Calculated properties

## thermal ABC-type ALD of TiN (A = TiBr₄, B = NH₃, C = H₂) on N/Ti-terminated TiN(100), doses: 10 Pa for 2 s then 100 Pa for 10 s then 100 Pa for 10 s, with 5 s purges
a mean-field microkinetic model on optB88-vdW//rev-vdW-DF2 (worse than guessing on published processes) results
remark: this model missed its lab check; the model lacks some of a nitride's states, so a lack of growth may be false; no growth of TiN; that may be false, as this functional puts deposition too far uphill
net GPC (N, 100 °C): 0.00 atoms/nm²
net GPC (Ti, 100 °C): 0.00 atoms/nm²
net GPC (N, 200 °C): 0.00 atoms/nm²
net GPC (Ti, 200 °C): 0.00 atoms/nm²
net GPC (N, 300 °C): 0.00 atoms/nm²
net GPC (Ti, 300 °C): 0.00 atoms/nm²